First-principles data

1. Co6Cu in C2/m, (001) surface, 22.0 Å film: DFT-HSE06 (remark: doubtful: it includes the strain energy of another functional's geometry) surface energy 1.98 J m-2